{"formula": "ordered Ga0.75Al0.25P0.5As0.5", "sg": "R3m, No. 160", "case": "+3% isotropic strain within the (11-20) plane", "xc": "PBEsol", "lowest optical phonon at the zone centre (negative if imaginary) [cm⁻¹]": 54.77}
{"formula": "Cr2RhAu5", "sg": "I4/mmm, No. 139", "xc": "rVV10", "net moment [μB/atom]": 1.01}
{"formula": "ordered LiCaP0.5As0.5", "sg": "P-6m2, No. 187", "xc": "PBEsol", "energy of formation [eV/atom]": -1.04}
{"formula": "AlB2P2As", "sg": "I-4m2, No. 119", "case": "+1% isotropic strain within the (001) plane", "xc": "PBEsol on HSE06 bands + SOC", "remark": "doubtful", "electron mobility at 300 K (mean over directions) [cm²/(V s)]": 459.4, "electron mobility at 300 K (in the strained plane, on average) [cm²/(V s)]": 674.0, "hole mobility at 300 K (mean over directions) [cm²/(V s)]": 990.3, "hole mobility at 300 K (in the strained plane, on average) [cm²/(V s)]": 1014, "hole mobility at 300 K (normal to the strained plane) [cm²/(V s)]": 943.4}